Simulation summary

Ba5SrO6 in C2/m, Ba migration by the vacancy mechanism, charge: 2, path: the easiest that leads in all three directions; r2SCAN on a learned potential's paths; migration barrier in all three directions 1.38 eV
BaYCuTe3 in Cmcm, Cu interstitial migration, ion charge: 1, path: the easiest that leads in all three directions; r2SCAN+rVV10 on a learned potential's paths; migration barrier in all three directions 1.37 eV
HgCdTe2 in P-4m2, Te interstitial migration, path: the easiest that leads in all three directions; r2SCAN+rVV10 on a learned potential's paths; migration barrier in all three directions 0.37 eV
body-centered cubic tungsten, W interstitial migration, path: the easiest that leads in all three directions; r2SCAN on a learned potential's paths; migration barrier in all three directions 0.22 eV
Sc5Ge2Te2 in Cmce, Sc migration by the vacancy mechanism, path: the easiest that leads in all three directions; r2SCAN on a learned potential's paths; migration barrier in all three directions 1.86 eV
beta-zirconium monosilicide in Cmcm, Si interstitial migration, path: the easiest that leads in all three directions; r2SCAN on a learned potential's paths; migration barrier in all three directions 2.92 eV
YPt2B in P6222, Pt interstitial migration, path: the easiest that leads in all three directions; r2SCAN on a learned potential's paths; migration barrier in all three directions 0.37 eV
Sr3IrO6 in R-3, Sr migration by the vacancy mechanism, charge: 2, path: the easiest that leads in all three directions; r2SCAN on a learned potential's paths; migration barrier in all three directions 1.28 eV